Calculated properties

formula  symmetry  system  theory  remark  directionally averaged hole effective mass (harmonic mean) [m_0]
Zn2PBr  P2  -  PBEsol  -  0.397
BiSb₃Se₂Te₄  No. 6  -  rSCAN  -  0.073
Cs2PbSnI5Cl  Pmmm  -  PBE  -  0.110
ZnMgGe₂O₆  No. 146  -  RPBE  doubtful  2.901
zirconium hafnium titanium oxide (ZrHf₂TiO₈)  No. 21  -  PBE  doubtful  2.621
magnesium zinc oxide (Mg₃Zn₂O₅)  No. 12  -  PBEsol  doubtful  0.965
Ge₄S₂TeSe  No. 7  -  revPBE  -  0.247
scandium indium aluminum nitride (Sc₂In₃AlN₆)  No. 10  -  PBEsol  doubtful  0.603
BN  P-6m2  sheet, 1 layer  LDA  -  0.622
yttrium tantalum oxide (YTaO₄)  No. 4  -  PBE  -  1.865
cadmium hafnium tin oxide (Cd₄HfSnO₈)  No. 10  -  PBE  doubtful  1.857
tin zinc oxide (Sn₅ZnO₆)  No. 25  -  vdW-DF  -  1.002